ScV4Pt5 (P4/m), (111) surface; DFT-PBEsol; electron work function: 4.21 eV
Th2Mn3Al (R-3m), (02-21) surface; DFT-r2SCAN; electron work function: 3.58 eV
tetragonal IrTa$_2$Si (P4$_2$/n, tetragonal), (100) facet; DFT-r2SCAN; electron work function: 4.70 eV
trigonal Mn$_3$MgTe$_6$ (P-31c, trigonal), (2-1-12) facet; DFT-r2SCAN; electron work function: 5.22 eV